First-principles data

With r²SCAN, we obtain for Cs2Ag2ZrTe4 [C222] a magnetization M of 0.00 μB per atom. Calculations on Ag2PdI6 [C2/m] with r2SCAN+rVV10 yield a magnetization M of 0.00 μB per atom. Calculations on InI [Fm-3m] with optB86b-vdW yield a magnetization M of 0.00 μB per atom. Calculations on alpha-SnS [Pnma] with r²SCAN yield a magnetization M of 0.00 μB per atom.